Calculated properties

compound	symmetry	method	net magnetic moment μ [μB per atom]
AlAgSiTe₄	I4̄, #82	r²SCAN+rVV10	0.0
matlockite-type SrClF	P4/nmm	r2SCAN meta-GGA	0.0
TiV5C6	C2/m	r2SCAN meta-GGA	0.0
YRhIn5	P4/mmm	r2SCAN meta-GGA	0.0
α-Sr	-	vdW-DF3-opt2	0.0
CoSbS	P2₁3, #198	r²SCANh	0.0
CdCa₂SrO₄	R3̄m, #166	r2SCAN meta-GGA	0.0
ZnBeSi2N4	I-4	r2SCAN meta-GGA	0.0